displacement of H2O from neutral [SbF3(H2O)2] by F⁻ in water to give the [SbF4(H2O)]⁻ anion | PBE0-D3(BJ)/SMD//B3LYP-D4 with 12 explicit outer waters (remark: the same calculation in ωB97M-V/SMD missed its lab check; the method's mean absolute error on like measurements is 2.2 log units) | log10 of the complex formation constant at 25 °C: 1.8
substitution of C2H3N3 for H2O in aqueous [Ni(H2O)6]²⁺ to form [Ni(C2H3N3)(H2O)5]²⁺, ligand, in any protonation state: 1,2,4-triazole | LC-ωPBE-D3(BJ)/SMD//B3LYP-D4 with no outer waters (remark: the same calculation in ωB97M-V/SMD missed its lab check; the method's mean absolute error on like measurements is 8.8 log units) | log10 of the complex formation constant at 25 °C: 3.0
formation of [Fe(CH3O3S)(H2O)5]²⁺ from [Fe(H2O)6]³⁺ and CH3O3S⁻ in aqueous solution with release of H2O, ligand, in any protonation state: methanesulfonate | PBE0-D3(BJ)/SMD//B3LYP-D4 with no outer waters (remark: the same calculation in ωB97M-V/SMD missed its lab check; the method's mean absolute error on like measurements is 8.8 log units) | log10 of the complex formation constant at 25 °C: 7.1
ligand substitution in water (C5H7NO4²⁻ + [Ru(H2O)6]³⁺ ⇌ [Ru(C5H8NO4)(OH)(H2O)3]⁺ + 2 H2O), ligand, in any protonation state: L-glutamate | ωB97M-V/SMD//B3LYP-D4 with 12 explicit outer waters (remark: this method missed its lab check; the method's mean absolute error on like measurements is 1.8 log units) | log10 of the complex formation constant at 25 °C: 18.2 | ΔG° of reaction at 25 °C: -104.0 kJ mol⁻¹
NH3 binding to [Co(NH3)(H2O)5]³⁺ in water (giving [Co(NH3)2(H2O)4]³⁺ + H2O) | LC-ωPBE-D3(BJ)/SMD//B3LYP-D4 with no outer waters (remark: the same calculation in ωB97M-V/SMD missed its lab check; the method's mean absolute error on like measurements is 8.8 log units) | log10 of the complex formation constant at 25 °C: 12.7
aqueous equilibrium [Sc(H2O)7]³⁺ + Cl⁻ ⇌ [ScCl(H2O)7]²⁺ | ωB97M-V/SMD//B3LYP-D4 with 12 explicit outer waters (remark: this method missed its lab check; the method's mean absolute error on like measurements is 1.8 log units) | log10 of the complex formation constant at 25 °C: -3.7 | ΔG° of reaction at 25 °C: 21.0 kJ mol⁻¹
displacement of 2 H2O from [Mn(H2O)6]²⁺(aq) by C3H2O4²⁻(aq) to form [Mn(C3H2O4)(H2O)4](aq), ligand, in any protonation state: malonate | r2SCAN-D4/SMD//B3LYP-D4 with 12 explicit outer waters (remark: the same calculation in ωB97M-V/SMD missed its lab check; the method's mean absolute error on like measurements is 1.9 log units) | log10 of the complex formation constant at 25 °C: 6.0
the aqueous equilibrium [Ba(H2O)9]²⁺ + NH3 ⇌ [Ba(NH3)(H2O)8]²⁺ + H2O | r2SCAN-D4/SMD//B3LYP-D4 with 12 explicit outer waters (remark: the same calculation in ωB97M-V/SMD missed its lab check; the method's mean absolute error on like measurements is 1.9 log units) | log10 of the complex formation constant at 25 °C: -1.1